Computed values

compound & space group & system & method & result \\
\hline
monoclinic GeSi$_2$N$_4$ & Pm, no. 6 & at 5 GPa & PBE & atomic volume 11.1 Å3/atom \\
rhombohedral ordered AgTa$_{0.5}$Nb$_{0.5}$O$_3$ & R3, no. 146 & +2.4% biaxial strain in the (0001) plane & PBEsol & length of lattice vector a 5.607 Å; length of lattice vector c 13.47 Å; crystal density 7.953 g/cm^3; avg. NN distance r$_{NN}$ 2.035 Å; shortest Ag–neighbor distance in the first coordination shell 2.441 Å; distance from silver to the furthest atom in its first coordination sphere 2.449 Å \\
rhombohedral Co$_2$PF & R$\bar{3}$m, no. 166 & at 2 GPa & PBEsol & atomic volume 9.9 Å3/atom \\
In2PSb & P3m1 & at 3 GPa & PBE & lowest zone-centre optic mode frequency (negative when imaginary) 30.39 1/cm \\